First-principles data

* ordered Zr0.5Ti0.5Nb2Cd [Pmmm], superlattice, 2/2 stacking: r²SCAN mass density 8.119 g/cm³, average nearest-neighbor distance 2.692 Å, cell length a 5.265 Å, cell parameter along the b axis 5.297 Å, lattice parameter c 10.79 Å, mean separation ⟨d⟩ between titanium and its 14 closest neighbors 3.065 Å
* ordered NaCuBr0.5Cl0.5I [P3m1], superlattice, 1/1 stacking: HSE mass density 3.662 g/cm³, average nearest-neighbor distance 2.570 Å, cell length a 4.426 Å, lattice parameter c 14.49 Å, mean separation ⟨d⟩ between bromine and its 4 closest neighbors 2.700 Å, mean separation ⟨d⟩ between chlorine and its 4 closest neighbors 2.586 Å